Simulation summary

Compound, Symmetry, Method, Result
MoP2 (molybdenum diphosphide), "Cmc21, orthorhombic", PBEsol, lowest optical phonon at the zone centre (negative if imaginary) 217.2 cm⁻¹
Li2SOH2, Pmn21, N12, transverse speed of sound in a polycrystal 3.153 km/s; elastic Debye temperature 474.4 K
AlAs3In4Sb2, "Cm, monoclinic", SevenNet-l3i5+D3(BJ) (machine-learned potential), energy of formation -0.15 eV per atom
Br2ClCs2IPb, "I4mm, tetragonal", PET-OMAD-S (machine-learned potential), highest zone-centre vibration of the computed cell 177.4 cm⁻¹